Simulation summary

Li3Ge2Cl7 [Cmc21] by r2SCAN meta-GGA → mh* (∥ c) 1.1 m_0, b-axis hole mass mh,b 2.1 m_0, effective mass of holes in the a direction 2.5 m_0
RbCa2Cl5 [Immm] by r²SCAN+rVV10 shifted to the HSE06 gap → refractive index extrapolated to infinite wavelength 1.69, ion-clamped dielectric constant 2.87, RI at 589 nm 1.71, zero-frequency electronic birefringence Δn(0) 0.017, birefringence (λ = 589 nm) 0.019, νd 48
AgCaSeI [R-3m] by r²SCAN with spin–orbit coupling → magnitude of the valence-band spin splitting 0.00 meV, linear-in-k valence-band spin-splitting parameter 0.00 eV Å, spin splitting ΔCB 0.00 meV, conduction band spin splitting parameter αc 0.00 eV Å
CoAsS [Pmn21] by r2SCAN meta-GGA → mean Bader charge on cobalt atoms 0.43 e, mean Bader charge on arsenic atoms 0.19 e, mean Bader charge on sulfur atoms -0.62 e
SnCu2Zr2 [P4/mbm] by r2SCAN meta-GGA → 400–700 nm absorption cross section per volume of a sphere in water in the small-particle limit 15 μm²/μm³, 700–1350 nm absorption cross section per volume of a sphere in water in the small-particle limit 5.0 μm²/μm³
Al3Pt2Rh [P4/mmm] by r2SCAN meta-GGA → absorptive part of the interband relative permittivity at 0.5 eV 99, absorptive part of the interband relative permittivity at 0.75 eV 46, absorptive part of the interband relative permittivity at 1 eV 17, absorptive part of the interband relative permittivity at 1.25 eV 10, absorptive part of the interband relative permittivity at 1.5 eV 8.3, absorptive part of the interband relative permittivity at 2 eV 7.1
ZrNaBr4 [P2/m] by r²SCAN+rVV10 → hole DOS mass mdh 6.2 m_0, effective density of states in the valence band at room temperature 3.9e+20 per cm³
MoO5P [Pnma] by r²SCAN+U → Pugh's ratio B/G 1.53, vl 5.53 km/s, shear wave velocity 3.27 km/s, Debye velocity 3.62 km/s, Debye temperature (ΘD) 461 K, minimum lattice thermal conductivity κ_min 1.2 W/m-K
AlInPt2 [P63/mmc] by r2SCAN meta-GGA → absorptive part of the interband relative permittivity at 0.5 eV 20, absorptive part of the interband relative permittivity at 0.75 eV 22, absorptive part of the interband relative permittivity at 1 eV 11, absorptive part of the interband relative permittivity at 1.25 eV 15, absorptive part of the interband relative permittivity at 1.5 eV 19, absorptive part of the interband relative permittivity at 2 eV 19
Au3Ba2Ge [Pmm2] by r2SCAN meta-GGA → main component Vzz of the EFG tensor at Ge 3.96 ×10²¹ V/m², (Vxx − Vyy)/Vzz at the Ge site 0.90, modulus of the germanium nuclear quadrupole coupling e²Qq/h 18.8 MHz, highest ν_NQR(Ge) 2.92 MHz
Mn2FeTi3P6O24 [R3] by r²SCAN+U → occupation n_3p per P atom 1.0, band center ε_3p − E_VBM of occupied P states -7.71 eV, occupation n_2p per O atom 5.0, band center ε_2p − E_VBM of occupied O states -5.49 eV
Cu2ZnSnTeSe3 [Cm] by r²SCAN+rVV10 → G 25.6 GPa, E 67.6 GPa, Poisson ratio (ν) 0.32, calculated density 5.83 g/cm^3, bulk modulus 63.7 GPa, Ranganathan–Ostoja-Starzewski anisotropy index 0.89